First-principles data

## monoclinic GeNb9O9Cl20F (Cm, monoclinic)
r²SCAN, static, by perturbation theory results
largest zero-frequency second-harmonic coefficient d for co-polarized fields: 75.95 pm/V
static powder d_eff: 33.68 pm/V

## Be2As2O7 (Pmn21), (101) surface
r2SCAN results
γ_surf: 0.63 J m⁻²

## monoclinic Sn2Ta2O9 (C2/c, monoclinic), temperature: 300, grain: 20
Boltzmann equation in PET-MAD, on a structure that the potential relaxed and DFT didn't results
mean phonon thermal conductivity κph at 300 K and 20 nm grain size from the Boltzmann transport equation with a machine-learned interatomic potential: 3.63 W/m·K

## SrSbSe2F (P4/nmm)
vdW-DF-cx results
calculated Eg: 0.00 eV